[ωB97M-V with measured sublimation enthalpies and rev-vdW-DF2's formation energy of the solid] reaction Ni(iPr-amd)2(g) + Si2H6(g) → NiSi2(s) + 2 CH3CH(CH3)NCCH2(g) + 2 CH3CN(g) + C2H2(g) + 7 H2(g), iPr-amd: N,N'-diisopropylacetamidinate (remark: this method missed its lab check): Δ_rH(298 K) = 6.00 eV
[RPBE on r2SCAN geometries] hexagonal Ru (P6_3/mmc, No. 194), silicon on the ruthenium sublattice at the γ_us configuration for (0001) slip by 1/3[1-100] (remark: not checked against measurements; the reference site may not be converged): segregation energy at the site closest to the fault plane (negative = bound) = -0.469 eV
[HSE06 on r2SCAN geometries] a-InGaZnO (In:Ga:Zn = 3:1:1), O atom (neighbours Ga at 1.97 Å (which has 5 O), Zn at 1.98 Å (4 O), Zn at 2.10 Å (5 O), In at 2.15 Å (4 O); 3.22 Å from the defect) at an O vacancy holding one H (charge 0; as H on metal; the missing O was bonded to 3 In; nearest metals In at 1.9 Å, In at 2.1 Å, In at 2.5 Å, Zn at 2.6 Å and In at 3.6 Å) (remark: a learned potential made the glass; this form is never the stable one in HSE06): s-orbital spin population in the atom's PAW sphere = 0.004 electrons, atomic p spin population (PAW sphere) = 0.079 electrons
[CCSD(T)//ωB97X-D3(BJ)] gas-phase bond fission of IrO2H yielding Ir(O)H + O (remark: not checked against measurements; some of this molecule's thresholds have a large triples correction): dissociation energy at 0 K = 6.12 eV
[DFT (r2SCAN)] N on O's site in amorphous InGaZnO4, at an O site originally bonded to Ga at 1.83 Å, Ga at 1.85 Å, Zn at 1.96 Å, Fermi level at the conduction band minimum, against ½N2 and ½O2 (remark: a learned potential made the glass; not checked against measurements, and a related check on crystals missed; one site in one model): charged-state formation energy (q = +1) = 5.77 eV, charged-state formation energy (q = -1) = 4.19 eV
[HSE06//r2SCAN+rVV10] Cl-terminated Si(111) with one Cl per top-layer Si atom, 1.15 nm² slab cell: VBM of the upper half of the slab vs. vacuum = -6.25 eV, E_CBM − E_vac for the slab's top half = -4.63 eV
[HSE06 on r2SCAN geometries] a-Ga2O3, Ga atom (bonded to 4 O; 3.14 Å from the defect) at an O vacancy (charge 0; the missing O was bonded to 3 Ga; nearest metals Ga at 1.6 Å, Ga at 1.6 Å, Ga at 3.0 Å, Ga at 3.1 Å and Ga at 3.8 Å) (remark: such values missed their lab check; a learned potential made the glass; the sign means little, as η is near 1): gallium-71 quadrupolar coupling C_Q = -29.7 MHz
[RPBE//r2SCAN+rVV10] α-cristobalite SiO2(101) with 4.9 single Si-OH groups per nm², reaction O-SiH2(NHtBu)* + NH3 → O-SiH2(NH2)* + tBuNH2 (co-reactant's ligand exchange; following O-H* + SiH2(NHtBu)2 → O-SiH2(NHtBu)* + tBuNH2; the grafted Si is bonded to one O of the surface), in-plane supercell area 1.63 nm² (remark: not checked against measurements; the by-product is still bonded): reaction energy from separated reactants to adsorbed products, before desorption = 0.59 eV, product desorption energy = -0.59 eV
[harmonic transition-state theory on r2SCAN+rVV10//rev-vdW-DF2] reaction Ti(N(CH3)2)2CpN* + H* → Ti(N(CH3)2)CpN* + HN(CH3)2* on N/Ti-terminated TiN(100) (remark: the same calculation in rev-vdW-DF2 missed its lab check on barriers): common logarithm of the rate constant of the forward reaction in s⁻¹ per site, at 200 °C and unit coverages = 1.3, common logarithm of the rate constant of the forward reaction in s⁻¹ per site, at 300 °C and unit coverages = 3.5, common logarithm of the rate constant of the forward reaction in s⁻¹ per site, at 400 °C and unit coverages = 4.9, log10 of the reverse rate constant in s⁻¹ at 300 °C, per site at unit coverages = -4.2
[HSE06 on r2SCAN geometries] In-Zn-O in the amorphous phase (In:Zn at. ratio 1:5), O atom (neighbours Zn at 1.93 Å (which has 4 O), Zn at 1.95 Å (3 O), In at 2.01 Å (5 O); 2.89 Å from the defect) at an O vacancy holding one H (charge +1; as H on metal; the missing O was bonded to 4 Zn; nearest metals Zn at 1.8 Å, Zn at 1.8 Å, Zn at 2.4 Å, Zn at 2.9 Å and Zn at 3.1 Å) (remark: such values missed their lab check; a learned potential made the glass; the sign means little, as η is near 1): C_Q(¹⁷O) = 4.33 MHz, asymmetry η_Q of the quadrupole coupling tensor = 0.92
[DFT (r2SCAN)] a-InGaZnO (In:Ga:Zn = 3:1:2), O atom (bonded to 1 In and 3 Zn; 3.86 Å from the defect) at interstitial H (charge +1; as a hydroxyl; nearest metals Zn at 2.4 Å, In at 2.5 Å, In at 2.7 Å, Ga at 3.0 Å and In at 3.0 Å) (remark: not checked against measurements; a learned potential made the glass; without the cell's charged background, about 0.2 eV higher per unit of positive charge; with the core hole its sign may differ): initial-state contribution to the O 1s binding energy shift from the average over O atoms in the defect-free film = 0.21 eV, initial-state oxygen 1s core-electron binding energy minus that of the same atom without the defect = 0.06 eV
[DFT (r2SCAN)] θ-Al2Cu (I4/mcm, No. 140) (remark: not checked against measurements): fraction of the Fermi surface area on open sheets = 91 %, closed electron pockets, proportion of FS area = 5 %, closed hole pocket share of the Fermi surface area = 4 %
[r2SCAN + T-matrix] wurtzite AlN, point defect Ge_{Al}, defect charge of -1 (remark: not checked against measurements; the defect's scattering is probably a little low; a weak resonance can come from the cell's size): ν_res for phonon scattering = 2.8 THz
[r2SCAN+rVV10] tetragonal P42/nmc ZrO2 with Ba substituting 3.12% of the cation sites and charge-compensating vacancies on 1.56% of the O sites, ε_xx = ε_yy = 0% referred to the polar phase's (111) plane, this phase's own lowest-energy orientation, one SQS realization, Zr31BaO63 (remark: this method missed its lab check): ΔE relative to the polar Pca2_1 film = 26.2 meV per formula unit
[RPBE ΔSCF on r2SCAN+rVV10 geometries] bare Mo(110) slab, O atom (bonded to S, and to Mo of the surface; one of 2 alike) of intact adsorbed MeSO3H, adsorption density 0.89 nm⁻² (remark: not checked against measurements; at best metastable, as a reacted form is lower): core-level O 1s binding-energy shift (relative to O bonded to S in gaseous MeSO3H, after adding the adsorbate-free surface's work function) = -0.83 eV
[DFT-PBEsol] Pt3 cluster on freestanding monolayer MoS2 with one in 16 top S atoms missing, no chemical reaction with the support (remark: the same calculation in r2SCAN+rVV10 missed its lab check): energy of the heaped or upright form less the flat-lying form = 1.10 eV
[r2SCAN on r2SCAN+rVV10 geometries] 4-cation-layer rutile (P42/mnm) TiO2(110) slab in vacuum, 2×1 supercell, 1 NH3 adsorbed on each surface per 38 Å² cell (remark: not checked against measurements; sensitive to the arrangement of H): unsigned vacuum potential jump ΔV_vac between opposite faces = 0.00 eV
[RPBE on r2SCAN+rVV10 geometries] lone sodium adatom on suspended monolayer 1H-WSe2 with a tungsten monovacancy (remark: not checked against measurements; leaving the opening costs more): through-plane migration barrier across the sheet from the deepest site = 1.14 eV
[r2SCAN+rVV10] Ge(100)-(2×1) with two H per dimer, one on each dimer atom, reaction Ge-H* + Ge2H6 → Ge-GeH3* + GeH4, in-plane cell area 1.28 nm²: H–Ge separation at the saddle point for the bond that forms = 1.68 angstrom, Ge-Ge separation at the saddle point (bond formed in the reaction) = 3.74 angstrom, d_TS(Ge–H) of the bond cleaved in the reaction = 2.07 angstrom, transition-state distance of the cleaved Ge-Ge bond = 2.95 angstrom, lower bound on the magnitude of the imaginary vibrational frequency at the transition state = 399 cm^-1
[DFT (r2SCAN)] a-InGaZnO (In:Ga:Zn = 4:1:1), 13 non-hydroxyl O atoms (those within 4 Å of the defect) at interstitial H (charge +1; as a hydroxyl; nearest metals In at 2.3 Å, In at 2.6 Å, Zn at 2.6 Å, In at 2.6 Å and In at 2.8 Å) (remark: not checked against measurements; a learned potential made the glass; without the cell's charged background, about 0.2 eV higher per unit of positive charge): mean O 1s ΔBE (initial state, same atoms, defective minus defect-free) = 0.12 eV
[HSE06 on r2SCAN geometries] amorphous In-Ga-Zn oxide (In:Ga:Zn = 1:1:2), H atom (of a hydroxyl; nearest O at 0.988 and 1.95 Å; its O has Zn at 2.03 Å (which has 4 O), Zn at 2.07 Å (4 O), In at 2.27 Å (6 O)) at interstitial H (charge +1; as a hydroxyl; nearest metals Zn at 2.2 Å, Zn at 2.5 Å, Zn at 2.5 Å, In at 2.7 Å and Zn at 3.1 Å) (remark: such values missed their lab check, which had only other elements; a learned potential made the glass): ²H QCC (C_Q) = 0.232 MHz, asymmetry η_Q of the quadrupole coupling tensor = 0.03
[r2SCAN-D4/SMD//B3LYP-D4] the aqueous cleavage of the Y-O bond of Y(OH)F(H2O)-OY(OH)2(H2O) (a cluster model of Y2O3) by HF2⁻, 3 further explicit waters, etchant at 1 mol/L, a path on which the metal first binds the new group (remark: this method missed its lab check; the change with temperature is unreliable; rough, as its top isn't a saddle; the metal has fewer neighbors than in many solids, so may react far more easily than its film; the metal may hold too few waters; ωB97M-V's barriers on metals are below measured ones; forms with a further bridge, which can be much lower, were left out): log10 of the Eyring rate constant per bond (s⁻¹) at 80 °C and 1 M etchant = 7.4
[PBE0-D3(BJ)/SMD//B3LYP-D4] Si-O bond breaking by HF(aq) in SiO2 modeled as a Si(OH)3-OSiH3 cluster, no further explicit waters, etchant at 1 mol/L, associative path (remark: this method missed its lab check; the change with temperature is unreliable): log10 of the Eyring rate constant per bond (s⁻¹) at 80 °C and 1 M etchant = -2.7
[RPBE ΔSCF on r2SCAN+rVV10 geometries] bare NiAl(110), C atom (bonded to H and 2 C; one of 5 alike) of intact adsorbed aniline, coverage 1.08 per nm² (remark: its lab check passed, but had no case like this): C 1s BE (vs. E_F, one-point calibration to experiment) = 284.62 eV
[optB88-vdW//rev-vdW-DF2] CF3 adsorbed on Rh(111) precovered with 4.0 CO per nm², 1.01 nm² cell (remark: the same calculation in rev-vdW-DF2 missed its lab check on clean surfaces): formation energy relative to HF(g), CH4(g) and H2(g) = 2.04 eV, weakening of adsorption relative to the clean surface (positive if weaker) = 0.07 eV
[DFT (r2SCAN)] Si dangling bond (backed by three O) with Al in place of the Si near the interface of SiO2 on Si(001), within non-crystalline SiO2, 3.1 Å from interface no. 1 (remark: one site in one model; shallow levels aren't counted): charge state of lowest formation energy over the whole Si band gap = 0.00 e
[RPBE//ωB97M-V] the gas-phase reaction cyclo[CH2CH2CH2CH2CH2CH2] → cyclo[CH2CH2CH2CH2CHCH] + H2 (remark: the same calculation in ωB97M-V missed its lab check on main-group barriers): ΔH‡_298 (single step) = 453.7 kJ mol⁻¹
[PBE0-D3(BJ)//ωB97X-D3(BJ)] gas-phase ion-pair formation e⁻ + WCl5(NEtMe) → WCl4(NEtMe)⁺ + Cl⁻ + e⁻ (remark: not checked against measurements): thermochemical threshold E_th(0 K) = 6.35 eV
[DFT (r2SCAN)] H at the coincidence interface of Al(111) with Al2-terminated α-Al2O3(0001), one solute atom per 0.83 nm², matched at 3:1 surface cells, rotated by 30°, Al2O3 strained by 2.8% and 2.8% (remark: this method missed its lab check; an idealized interface, with no sites tried inside the Al2O3; the interface's composition is only metastable; the fracture surfaces are metastable; may not be fully relaxed; the host has moments that may be an artifact; the conductor would break within itself first): Rice-Wang strengthening energy per solute atom (positive = strengthening, negative = embrittling), solute remaining on the Al surface = 0.16 eV, ΔW_sep (solute on the Al fracture surface) = 0.03 J m⁻²
[hybrid DFT (HSE06)] tetragonal GeO2, point defect Na_{i}: shortest Na–O separation, defect charge +1 = 1.92 angstrom
[HSE06-D3//r2SCAN+rVV10] 3-hexyne adsorbed on amorphous Si3N4 with 4.3 NH2 and 4.3 NH per nm², coverage 0.86 per nm², intact (remark: not checked against measurements; one small patch, and a learned potential made the glass; the surface is metastable, as it has a lower form; at best metastable, as a reacted form is lower in r2SCAN+rVV10): E_ads (negative for stable adsorption) = -0.83 eV
[PBEsol ΔSCF on r2SCAN+rVV10 geometries] surface-hydroxylated m-HfO2(-111) (2.3 OH_t and 2.3 OH_br per nm²), N atom (in C4H11HfN2; bonded to 2 C and Hf, and to Hf of the surface; N-C 1.47 to 1.48 Å, N-Hf 2.16 Å, N-surface Hf 2.55 Å) of the adsorbed product of the step O-Hf(NMe2)3* → O-Hf(NMe2)(NMeCH2)* + HNMe2 (earlier: Hf(NMe2)4 binds at O-H and loses NMe2 as HNMe2), adsorption density 0.76 nm⁻² (remark: not checked against measurements; the product may have lower forms): N 1s binding energy shift relative to N bonded to 2 C and one Hf in gas-phase TDMAH = 0.36 eV